Calculated properties

Task: estimate the LAK on r²SCAN geometries result for an O atom (bonded to 2 Ga and 1 Zn; to 2 Ga and 2 Zn without the defect; 2.62 Å from the defect) at an O vacancy holding one H (charge +1; as H on metal; the missing O was bonded to 1 In, 1 Ga and 1 Zn; nearest metals Ga at 1.8 Å, Zn at 1.9 Å, In at 2.2 Å, Zn at 3.2 Å and Ga at 3.2 Å) in a-InGaZnO4 cooled at a rate of 270 × 10¹² K/s (remark: such values missed their lab check; a learned potential made the glass).
Answer: ¹⁷O quadrupole coupling constant (C_Q) 5.59 MHz

Task: estimate the LAK ΔSCF on r²SCAN geometries result for a Ga atom (with a share of the trapped electrons; neighbours O at 1.90 and 1.95 Å; H at 1.68 Å; nearest metal Ga at 2.47 Å; 1.2 Å from the defect) at an O vacancy holding one H (charge -1; as H on metal; the missing O was bonded to 4 Ga; nearest metals Ga at 1.2 Å, Ga at 1.5 Å, Ga at 3.2 Å, Ga at 3.4 Å and Ga at 3.4 Å) in Ga2O3 with an amorphous structure (remark: not checked against measurements; a learned potential made the glass; metals trap two of the electrons, and in HSE06 such forms are almost never as stable as charge +1; without the cell's charged background, about 0.2 eV higher per unit of positive charge).
Answer: gallium 2p core-level binding energy minus its mean value in the film without defects -0.04 eV